Calculated properties

PBEsol+DMFT gives Hf3Ru6In2Ga [Immm, no. 71] a largest long-lived d-shell local moment in the paramagnetic state of 0.138 μB, a largest equal-time local magnetic moment of any d shell of 1.459 μB and a m*/m_band of 1.145.